Simulation summary

zinc-blende stannous telluride; DFT-PBEsol; optical reflectivity at a wavelength of 589 nm 31.50 %; n at 589 nm 3.153; Im(ñ) at 589 nm 1.078; n at 193 nm 1.012; Im(ñ) at 193 nm 1.644 [lab value: SnTe (Fm-3m): refractive index = 6.5 (at 1000 nm, 298 K)]